First-principles data

[DFT (r2SCAN)] SnBeAsP (Cc, #9): calculated density = 4.61 g/cm3, energy above the convex hull of competing phases = 5 meV/atom, energy of cohesion = 3.60 eV per atom
[r2SCAN, from the optical spectrum] RhCa3C4 (C2/m, #12), wavelength: 1240, thickness: 10: ħω_p (Drude) = 2.53 eV
[DFT (r2SCAN)] Ca2PdZn2 (Immm), (114) surface: surface energy = 0.85 J m⁻²
[r2SCAN, harmonic] B2 GaRu, element: Ru: one-dimensional root-mean-square displacement of ruthenium at 298 K from r2SCAN = 0.07 angstrom